First-principles data

| formula | case | theory | remark | result |
|---|---|---|---|---|
| N_O+H near the a-SiO$_2$/a-InGaZnO$_4$ interface (model 2) | 3.5 Å into the a-InGaZnO$_4$ from interface 2 | HSE06 | one site in one model; includes a wider rearrangement of the stack; an unsure charge correction; its depth differs with its charge; the passivant doesn't stay bonded at the defect; not checked against measurements | binding energy (positive if bound) relative to a free H atom (charge +5 before and after) 3.65 eV; binding energy (positive if bound) relative to a free H atom (charge +4 before and after) 3.97 eV; binding energy (positive if bound) relative to a free H atom (Fermi level at the VBM of amorphous InGaZnO4) 4.80 eV |
| W on Ga's site with added H near the interface of amorphous Al2O3 on β-Ga2O3(-201) | 2.3 Å on the β-Ga$_2$O$_3$ side of interface 1 | r2SCAN | one site in one model; the passivant doesn't stay bonded at the defect; its depth differs with its charge; not checked against measurements | binding energy (positive if bound) relative to a free H atom (charge +3 before and after) 2.81 eV; binding energy (positive if bound) relative to a free H atom (charge +2 before and after) 2.28 eV; binding energy (positive if bound) relative to a free H atom (charge +1 before and after) 1.11 eV; binding energy (positive if bound) relative to a free H atom (Fermi level at the VBM of β-Ga2O3) 4.44 eV; binding energy (positive if bound) relative to a free H atom (Fermi level at mid-gap of β-Ga2O3) 2.93 eV; binding energy (positive if bound) relative to a free H atom (Fermi level at the CBM of β-Ga2O3) 1.60 eV |
| missing O atom with H added, near the boundary of amorphous Al$_2$O$_3$ on amorphous InGaZnO$_4$ | 0.4 Å into the a-Al$_2$O$_3$ from interface 2 | HSE06 | one site in one model; the defect moves or rebonds away from this site; an unsure charge correction; a lower structure may be missing; the passivant doesn't stay bonded at the defect; includes a wider rearrangement of the stack; not checked against measurements | binding energy (positive if bound) relative to a free H atom (charge +2 before and after) 0.56 eV |
| P_Si + H near the 4H-SiC/SiO$_2$ interface (polar faces) | 5.8 Å from the SiO$_2$/4H-SiC(0001) Si-face interface (interface 1), on the 4H-SiC side | HISS | one site in one model; not checked against measurements | binding energy (positive if bound) relative to a free H atom (charge +1 before and after) -0.85 eV |
| near-interface C_O plus H in an a-HfO$_2$/a-InGaZn$_4$O$_7$ stack | 3.7 Å into the a-InGaZn$_4$O$_7$ from interface 1 | HISS | one site in one model; includes a wider rearrangement of the stack; the passivant doesn't stay bonded at the defect; an unsure charge correction; not checked against measurements | binding energy (positive if bound) relative to a free H atom (charge +5 before and after) 8.14 eV |
| near-interface C_O plus H in an a-HfO$_2$/a-InGaZnO$_4$ stack | 1.0 Å into the a-InGaZnO$_4$ from interface 2 | HSE06 | one site in one model; includes a wider rearrangement of the stack; not checked against measurements | binding energy (positive if bound) relative to a free H atom (charge +3 before and after) 3.59 eV; binding energy (positive if bound) relative to a free H atom (charge +2 before and after) 2.63 eV; binding energy (positive if bound) relative to a free H atom (charge +1 before and after) 3.55 eV |